Within r²SCAN+rVV10, a surface Al atom (bonded to 4 Al, and to 2 N of the adsorbate; 0.5 Å above the adsorbate-free surface's top heavy atom) beside the adsorbed product of the step N2H4 → NH2* + NH2* (N2H4 dissociates at its N-N bond) on pristine Al(111) (adsorbed at a surface density of 0.91 × 10¹⁴ per cm²) (remark: the product may have lower forms) is found to have a smallest bonded Al–Al distance of 2.85 Å, a largest bonded Al–Al distance of 2.90 Å and an Al–N(ads) bond length of 2.00 Å.